DFT results

r2SCAN meta-GGA run on Ge₂B₂O₅ (#1) finished: 45 component of the elastic stiffness tensor in Voigt notation = -6.7 GPa, 46 component of the elastic stiffness tensor in Voigt notation = 11.9 GPa, 56 component of the elastic stiffness tensor in Voigt notation = 3.2 GPa
r2SCAN meta-GGA run on ZnSrGe₂ (#63) finished: 11 component of the elastic stiffness tensor in Voigt notation = 76.1 GPa, 12 component of the elastic stiffness tensor in Voigt notation = 26.3 GPa, 13 component of the elastic stiffness tensor in Voigt notation = 50.2 GPa, 22 component of the elastic stiffness tensor in Voigt notation = 131 GPa, 23 component of the elastic stiffness tensor in Voigt notation = 43.3 GPa, 33 component of the elastic stiffness tensor in Voigt notation = 78.0 GPa
r2SCAN meta-GGA run on Ca4AgAu3 (Pmm2) finished: 11 component of the elastic stiffness tensor in Voigt notation = 57.1 GPa, 12 component of the elastic stiffness tensor in Voigt notation = 38.6 GPa, 13 component of the elastic stiffness tensor in Voigt notation = 37.3 GPa, 22 component of the elastic stiffness tensor in Voigt notation = 76.6 GPa, 23 component of the elastic stiffness tensor in Voigt notation = 44.7 GPa, 33 component of the elastic stiffness tensor in Voigt notation = 74.0 GPa
r2SCAN meta-GGA run on ScNiBaS₃ (#2) finished: 44 component of the elastic stiffness tensor in Voigt notation = 34.1 GPa, 55 component of the elastic stiffness tensor in Voigt notation = 34.2 GPa, 66 component of the elastic stiffness tensor in Voigt notation = 48.5 GPa, 14 component of the elastic stiffness tensor in Voigt notation = 1.4 GPa, 15 component of the elastic stiffness tensor in Voigt notation = 1.3 GPa, 16 component of the elastic stiffness tensor in Voigt notation = -1.0 GPa
r2SCAN meta-GGA run on Ag₂CaTeSe₄ (#74) finished: 11 component of the elastic stiffness tensor in Voigt notation = 89.0 GPa, 12 component of the elastic stiffness tensor in Voigt notation = 50.7 GPa, 13 component of the elastic stiffness tensor in Voigt notation = 44.9 GPa, 22 component of the elastic stiffness tensor in Voigt notation = 84.3 GPa, 23 component of the elastic stiffness tensor in Voigt notation = 47.6 GPa, 33 component of the elastic stiffness tensor in Voigt notation = 65.0 GPa
r2SCAN+U run on V₂MnK₂O₇ (#113) finished: 11 component of the elastic stiffness tensor in Voigt notation = 73.5 GPa, 12 component of the elastic stiffness tensor in Voigt notation = 39.5 GPa, 13 component of the elastic stiffness tensor in Voigt notation = 25.9 GPa, 33 component of the elastic stiffness tensor in Voigt notation = 42.7 GPa, 44 component of the elastic stiffness tensor in Voigt notation = 15.1 GPa, 66 component of the elastic stiffness tensor in Voigt notation = 22.2 GPa
r2SCAN+rVV10 run on olivine-type SnMn₂Se₄ finished: 44 component of the elastic stiffness tensor in Voigt notation = 18.4 GPa, 55 component of the elastic stiffness tensor in Voigt notation = 18.1 GPa, 66 component of the elastic stiffness tensor in Voigt notation = 21.5 GPa
r2SCAN+rVV10 run on talc (Mg₃Si₄O₁₂H₂) (#2) finished: 44 component of the elastic stiffness tensor in Voigt notation = 25.1 GPa, 55 component of the elastic stiffness tensor in Voigt notation = 10.8 GPa, 66 component of the elastic stiffness tensor in Voigt notation = 88.3 GPa, 14 component of the elastic stiffness tensor in Voigt notation = -4.3 GPa, 15 component of the elastic stiffness tensor in Voigt notation = 3.0 GPa, 16 component of the elastic stiffness tensor in Voigt notation = 1.0 GPa
r2SCAN meta-GGA run on MgNi3P2 (C2/m) finished: 44 component of the elastic stiffness tensor in Voigt notation = 64.8 GPa, 55 component of the elastic stiffness tensor in Voigt notation = 80.6 GPa, 66 component of the elastic stiffness tensor in Voigt notation = 59.4 GPa, 15 component of the elastic stiffness tensor in Voigt notation = 5.0 GPa, 25 component of the elastic stiffness tensor in Voigt notation = -0.7 GPa, 35 component of the elastic stiffness tensor in Voigt notation = -2.3 GPa
r2SCAN meta-GGA run on SnHf (#198) (remark: elastically unstable) finished: 11 component of the elastic stiffness tensor in Voigt notation = 189 GPa, 12 component of the elastic stiffness tensor in Voigt notation = 67.4 GPa, 44 component of the elastic stiffness tensor in Voigt notation = -5.1 GPa
r2SCAN meta-GGA run on Ga₂FeSc₈ (#12) finished: 11 component of the elastic stiffness tensor in Voigt notation = 100 GPa, 12 component of the elastic stiffness tensor in Voigt notation = 49.7 GPa, 13 component of the elastic stiffness tensor in Voigt notation = 51.0 GPa, 22 component of the elastic stiffness tensor in Voigt notation = 116 GPa, 23 component of the elastic stiffness tensor in Voigt notation = 44.1 GPa, 33 component of the elastic stiffness tensor in Voigt notation = 98.8 GPa
r2SCAN meta-GGA run on Y4C2Te (Cmcm) finished: 11 component of the elastic stiffness tensor in Voigt notation = 190 GPa, 12 component of the elastic stiffness tensor in Voigt notation = 49.6 GPa, 13 component of the elastic stiffness tensor in Voigt notation = 49.1 GPa, 22 component of the elastic stiffness tensor in Voigt notation = 142 GPa, 23 component of the elastic stiffness tensor in Voigt notation = 65.6 GPa, 33 component of the elastic stiffness tensor in Voigt notation = 147 GPa